## bare Rh(111) slab, surface Rh atom (bonded to H and 9 Rh, and to C of the adsorbate; 0.1 Å above the adsorbate-free surface's top heavy atom) beside reacted GaMe3 (split into CH3Ga (on Rh) and 2 × CH3 (on Rh)), coverage 1.01 per nm²
RPBE ΔSCF on r2SCAN+rVV10 geometries results
remark: its lab check passed, but had no case like this; other products may be lower
BE(Rh 3d5/2) relative to the Fermi edge with single-line experimental calibration: 307.06 eV
Rh 3d5/2 CLS relative to the substrate component: -0.16 eV